Computed values

solid Pd(C11H11N2)(acac) (C11H11N2 has SMILES Cc1cc(C)c(-c2ccccn2)[n-]1), molecular crystal, space group P21/c, 8 formula units per primitive cell by rev-vdW-DF2 (remark: this method missed its lab check on differences between like compounds; this functional's sublimation energies depend on the pseudopotentials) => static sublimation energy (no vibrations) 146.6 kJ/mol, sublimation enthalpy at 298 K (estimated as the static energy minus 2RT) 141.6 kJ/mol, energy to separate the crystal into unrelaxed molecules 150.0 kJ/mol, energy change of a free molecule on relaxing from its shape in the crystal -3.4 kJ/mol
solid Cd(tmeda)(C8H4F3O2S)2 (C8H4F3O2S has SMILES O=C(C=C([O-])C(F)(F)F)c1cccs1), molecular crystal, space group P21/c, Z = 4 in the primitive cell by r²SCAN+rVV10//rev-vdW-DF2 (remark: the same calculation in rev-vdW-DF2 missed its lab check on differences between like compounds) => static sublimation energy (no vibrations) 201.6 kJ/mol, sublimation enthalpy at 298 K (estimated as the static energy minus 2RT) 196.7 kJ/mol
solid TiZr(C5H11NO2)3(C3H7O)2 (C5H11NO2 has SMILES CN(CC[O-])CC[O-], C3H7O has SMILES CCC[O-]), C2/c molecular crystal, primitive cell of 4 formula units, disorder represented by an ordered model by PBE0-D4//rev-vdW-DF2 (remark: the same calculation in rev-vdW-DF2 missed its lab check on differences between like compounds) => static sublimation energy (no vibrations) 143.6 kJ/mol, sublimation enthalpy at 298 K (estimated as the static energy minus 2RT) 138.7 kJ/mol, D4 dispersion part of the static sublimation energy 156.6 kJ/mol
solid Dy(C10H10F7O2)3(phen) (C10H10F7O2 has SMILES CC(C)(C)C(=O)C=C([O-])C(F)(F)C(F)(F)C(F)(F)F), molecular crystal, space group P21/c, Z = 4 in the primitive cell by r²SCAN+rVV10//rev-vdW-DF2 (remark: the same calculation in rev-vdW-DF2 missed its lab check on differences between like compounds) => static sublimation energy (no vibrations) 220.8 kJ/mol, sublimation enthalpy at 298 K (estimated as the static energy minus 2RT) 215.9 kJ/mol